fresnoite (Ba$_{2}$TiSi$_{2}$O$_{8}$), Si–Ti antisite pair, charge: 0; r2SCAN; formation energy of a close antisite pair: 1.98 eV